DFT results

Task: estimate the HSE12s result for a Zn_{Cu} center (next to 8 Cu) in rhombohedral Pd3Cu4 in R-3, No. 148 (1 in 16) (remark: doubtful).
Answer: density of states within about 0.4 eV of the Fermi level 0.190 states/eV per atom

Q: What does DFT (r2SCAN) give for a Na_{i}× center in rhombohedral NaGeP in R3m, No. 160 (48-atom cell) (remark: doubtful: the result may have an error that comes from the set-up or the analysis)?
A: The largest shift of a host atom is 2.117 Å.

Q: What does TM give for rhombohedral K2Na2HgAs2 in R-3m, No. 166?
A: The hole mass (harmonic mean over directions) is 1.140 m_e.

Task: estimate the HISS result for the (110) tetragonal Sc3NiZn2 surface in P4/mmm, No. 123 (4.6 Å film).
Answer: calculated band gap 0.00 eV

Task: estimate the DFT-LDA result for a (110) surface slab of MnCo2Al (about 10 Å thick).
Answer: net moment 0.99 μB/atom

Q: What does MACE-MPA-0 (machine-learned potential) give for a Cd_{Mg} center (next to 12 Cu and 4 Mg) in trigonal SrMg3Cu8 in P3m1, No. 156 (1 in 9)?
A: The substitution energy is 0.34 eV.

Task: estimate the DFT-LDA result for the (100) tetragonal YSc2ZrSb2 surface in I4mm, No. 107 (4.2 Å film).
Answer: work function 3.60 eV

Task: estimate the DFT (PBEsol) result for orthorhombic Ba3Mg6Pt3AgAu2 in Fmm2, No. 42.
Answer: calculated band gap 0.00 eV

Q: What does DFT (PBEsol) give for a C_{i}× center in tetragonal Ag9Al2Sn in P4/mmm, No. 123 (24-atom cell)?
A: The density of states within about 0.4 eV of the Fermi level is 0.282 states/eV per atom.

Task: estimate the DFT (PBEsol) result for a Ba_{Sr} center (site 2 of 2) in trigonal Sr3ScFe2O9 in P-3m1, No. 164 (1 in 9) (remark: doubtful).
Answer: substitution energy 0.29 eV

Task: estimate the r²SCAN+SOC result for an As_{Sb} center in tetragonal YGa2Sb in P4/mmm, No. 123 (1 in 8).
Answer: density of states within about 0.4 eV of the Fermi level 0.345 states/eV per atom

Task: estimate the SCAN+rVV10 result for a Co_{Fe} center in tetragonal YFeIrSi2 in I-4m2, No. 119 (1 in 5) (remark: doubtful: it includes the strain energy of another functional's geometry).
Answer: substitution energy -0.51 eV